Simulation summary

When ZnHOF in Pmn21 is calculated with DD-r²SCANH, the computed lowest direct bandgap is 7.147 eV.

When CuAg in P-3m1, trigonal is calculated with HSE (remark: doubtful: it includes the strain energy of another functional's geometry), the ΔE_f is 0.11 eV per atom.

We ran GGA-PBEsol on CaMg2S3 in P-3m1, trigonal and found that its elastic modulus C13 is 42.12 GPa, its elastic modulus C33 is 133.8 GPa, its elastic modulus C44 is 50.07 GPa, its Hill-averaged Poisson ratio is 0.231, its longitudinal acoustic velocity (polycrystalline average) is 7.072 km s⁻¹ and its transverse acoustic velocity v_T in polycrystalline form is 4.181 km s⁻¹.

When In3Ga2As5 in R3m is calculated with GGA-PBEsol, the lowest Γ-point phonon frequency excluding acoustic modes (imaginary reported as negative) is 32.80 cm-1, the average κ_L at room temperature is 13.84 W/m-K, the κ_lat ⊥ c at room temperature is 14.74 W/m-K and the isotopically pure lattice thermal conductivity κ_pure at room temperature, averaged over x, y and z is 13.90 W/m-K.